Computed values

r2SCAN+rVV10 predicts that the (100) surface of Zn₁₆Cu₇Hf₆ [Fm3̄m] has a surface energy of 1.92 J/m². r2SCAN+rVV10 gives the (401) surface of In₂MgCu₂S₅ [C222₁] a surface energy of 0.72 J/m². r²SCAN predicts that the (112) surface of CuZr₄Ge [P4/mcc] has a surface energy of 1.81 J/m². r²SCAN predicts that the (100) surface of Cu₂SrGeSe₄ [Ama2] has a surface energy of 0.50 J/m². r²SCAN gives the (105) surface of Sn₂CuCoHf₂ [I4̄2d] (NM calculation) a surface energy of 2.09 J/m². r2SCAN+rVV10 gives the (213) surface of kesterite-type copper magnesium tin selenide (remark: may be polar) a surface energy of 0.62 J/m². r²SCAN predicts that the (101̄) surface of dmitryivanovite (monocalcium aluminate) (remark: perhaps lowered by a distortion) has a surface energy of 1.31 J/m². r²SCAN gives the (100) surface of GaCo₂Fe₈ [C2/m] a surface energy of 2.27 J/m². r²SCAN predicts that the (120) surface of Ga₂Ta₄C [Pbam] has a surface energy of 2.42 J/m². r²SCAN gives the (110) surface of V₅Si₄ [P4₁2₁2] a surface energy of 1.79 J/m². r²SCAN gives the (0001) surface of 4H-SnS2 [P63mc] a surface energy of 0.03 J/m². r²SCAN gives the (210) surface of Zn₄Pt₂Pr [P4₂/mnm] a surface energy of 1.28 J/m².